Computed values

With DFT-r2SCAN, we obtain for the Y-vacancy pair (YZr–VO) in zircon (ZrSiO4) (charge -1, atom: Y with 7 O at 2.23 to 2.39 Å, part of the defect) (remark: the vacancy's electrons may be shared out unevenly) a Bader charge of Y (ground state) of 2.25 e.

With DFT-r2SCAN, we obtain for Y diffusion via vacancies in RuSi (Pm-3m, no. 221) (on the Si sublattice, in a pair with one Si vacancy) a Bader charge of Y (in the lowest state) of 1.46 e, a magnetic moment of Y (in the lowest state) of 0 μB, a relaxation volume (in the lowest state) of 5.2 Å³, a shortest Y-Ru distance (in the lowest state) of 2.64 Å and a shortest Y-Si distance (in the lowest state) of 2.94 Å.